First-principles data

Fe$_{3}$Pt$_{2}$PdNi$_{6}$ (space group Pmm2, orthorhombic) / r2SCAN / density of states within about 0.4 eV of the Fermi level 0.660 states/eV per atom / spin polarisation near the Fermi level -57.41 % / largest spin moment on one atom 3.333 μB
Zn$_{2}$SSe (space group I-42d, tetragonal) / PBEsol / bulk modulus 72 GPa
La$_{2}$TiAlSe$_{6}$ (space group Fm-3m, cubic) / PET-OMat-S (machine-learned potential) / lowest optical phonon at the zone centre (negative if imaginary) -104.9 cm⁻¹
C6H18AlCl3N2 (space group Pnma), +2% uniaxial strain along [100] / HSE06+D3 / calculated band gap 7.35 eV